Simulation summary

Formula  Space group  Case  Functional  Result
C$_5$FeO$_5$  C2/c  at 8 GPa  HSE06+D3  longest center-to-vertex distance in the Fe coordination polyhedron 1.773 Å; change in cell volume -26.14 %
FeNb$_2$S$_6$  Cm  +1.6% uniaxial strain along [010]  HSE06+D3  longest center-to-vertex distance in the Fe coordination polyhedron 2.311 Å; ⟨ε$_⊥$⟩ -0.404 %